Calculated properties

| Crystal | Symmetry | Case | Functional | Remark | Quadrupole coupling eQVzz/h of ²⁷Al [MHz] | Net spin on the atom (in its Voronoi cell) [electrons] |
|---|---|---|---|---|---|---|
| wurtzite AlN | P63mc | W on Al's site, charge 0, spin 3/2, about Cs symmetry, nucleus: Al with 4 N at 1.87 to 1.90 Å, 3.18 Å from the atom with the most spin, mean of 2 alike | DD-PBE0 on HSE06 geometries | the ground state is unsure | -2.52 | 0.015 |